First-principles data

With DFT (r2SCAN), we obtain for an In atom (bonded to 5 O; 3.80 Å from the defect) at an O vacancy (charge +2; the missing O was bonded to 1 In, 1 Ga and 2 Zn; nearest metals Ga at 2.0 Å, Zn at 2.1 Å, Zn at 2.2 Å, In at 2.4 Å and Ga at 3.5 Å) in amorphous InGaZnO4 (remark: not checked against measurements; a learned potential made the glass; without the cell's charged background, about 0.2 eV higher per unit of positive charge; with the core hole its sign may differ) an initial-state In 1s core-level binding energy shift relative to the In average in the defect-free film of 0.40 eV and an In 1s binding energy shift in the initial-state approximation, relative to the same atom without the defect of 0.53 eV.